Simulation summary

According to r2SCAN+D3(BJ), In4SeS3 in P-3m1 (ε_biax = +2% in the (0001) plane) has an electron band mass of 0.14 m_e.

At the PBE level, HfZr4V2N7 in Cm (+2% biaxial strain in the (001) plane) shows an average DOS within approximately ±0.4 eV of the Fermi level of 0.445 states/eV per atom.

At the PET-OMat-S (machine-learned potential) level, CoCu in P63/mmc shows a Voigt–Reuss–Hill shear modulus of 68.14 GPa, a VRH-averaged elastic modulus E of 180.3 GPa, an elastic modulus C11 of 289.4 GPa, an elastic modulus C12 of 157.3 GPa, an elastic modulus C13 of 86.77 GPa and an elastic modulus C33 of 294.4 GPa.

According to r2SCAN, FeB-type YCu in Pnma has an average DOS within approximately ±0.2 eV of the Fermi level of 0.661 states/eV per atom.

At the PBE level, MgZn3O4 in P3m1 shows an electron band mass of 0.20 m_e.

At the PBEsol level, cubic strontium stannate in Pm-3m shows an electron band mass of 0.20 m_e.

According to r2SCAN, InSc2AlN4 in P3m1 has an electron band mass of 0.31 m_e.

According to PBE, Hf2SnSiO8 in I-4m2 (+2.4% [110] uniaxial strain, lateral dimensions fixed) (remark: doubtful) has an elastic strain energy of 5.214 meV/atom.

According to SevenNet-0 (machine-learned potential), CsRbGe2Cl6 in Pm has an atomic volume of 35.7 A^3/atom.

According to CHGNet 0.3.0 (machine-learned potential), GaAl2P3 in Cm (+3% uniaxial strain along [001]) has an elastic strain energy of 2.790 meV/atom and an axial stress under uniaxial loading (tensile positive) of 1.472 GPa.

At the HSE06 level, CsRbSnI6 in F-43m (+2.25% [111] uniaxial strain) shows a calculated bandgap energy of 0.74 eV.

At the PET-MAD-S 1.6 (machine-learned potential) level, TlInSSe in P4/mmm (ε_biax = +1.2% in the (100) plane) shows an elastic strain energy of 1.703 meV/atom and an average in-plane stress (σxx + σyy)/2 (tensile > 0) of 0.902 GPa.

At the MACE-MPA-0 (machine-learned potential) level, InNaO in P4222 shows a ΔHf of -0.82 eV atom⁻¹.

According to PBEsol, Ca2NbSnO6 in P4/mmm has a density ρ of 4.981 g/cm3, a mean nearest-neighbour distance of 2.166 Å, a cell length a of 4.003 Å, a c of 8.068 Å and an avg. NN distance at the Ca site (12 neighbors) of 2.838 Å.

According to LDA, Sc5SbSe4Te5 in Cm has an atomic volume of 26.4 A^3/atom.

According to PBEsol, NbMoAs2 in Pmm2 (+3% (010) biaxial strain, out-of-plane dimension fixed) has an average DOS within approximately ±0.2 eV of the Fermi level of 0.470 states/eV per atom, a mean magnitude of the group velocity on the Fermi surface of 3.481 10⁵ m/s, an elastic strain energy of 31.12 meV/atom and an average in-plane stress (σxx + σyy)/2 (tensile > 0) of 9.655 GPa.

At the PBEsol level, Mg2CdHgTe4 in Cm (ε_biax = +0.75% in the (001) plane) shows a cell length a of 15.31 Å, a cell parameter along the b axis of 4.630 Å, a c of 7.840 Å, a density ρ of 5.305 g/cm3, a mean nearest-neighbour distance of 2.799 Å and a smallest first-neighbour distance of tellurium of 2.790 Å.

At the GFN1-xTB (tight binding) level, Ti2CN in P4/mmm (+2% [100] uniaxial strain) shows an elastic strain energy of 3.916 meV/atom and an axial stress under uniaxial loading (tensile positive) of 6.053 GPa.

At the PBEsol level, Ag5AsBr2 in R-3m shows a density ρ of 7.230 g/cm3, a mean nearest-neighbour distance of 2.695 Å, a cell length a of 4.348 Å, a c of 32.57 Å and an avg. NN distance at the As site (8 neighbors) of 2.604 Å.

At the LDA level, Mg2GeSiO6 in R3 shows an electron band mass of 0.39 m_e.

At the PBE+D3(BJ) level, W2S3Se in P3m1 shows a total (electronic + ionic) dielectric constant of 12.2.

At the LDA level, Se5S in P1 (+2% [001] uniaxial strain) shows an electron band mass of 0.10 m_e.

At the PET-MAD-S 1.6 (machine-learned potential) level, TiCoSi in Pnma (+1.5% [010] uniaxial strain) shows an atomic volume of 12.9 A^3/atom.

When ZrSiO4 (phase not stated) is measured, the band gap is 6.5 eV (approximate). At the PBE0 level, zirconium silicate (ZrSiO4) in P-3m1 shows a calculated bandgap energy of 6.22 eV.